Computed values

| Formula | Symmetry | Functional | Computed E_gap [eV] |
|---|---|---|---|
| Ga3AlCa2Te8 | No. 6 | evGW0@PBEsol | 1.40 |
| Zn2Rb2OSe2 | No. 12 | DFT-PBEsol | 1.88 |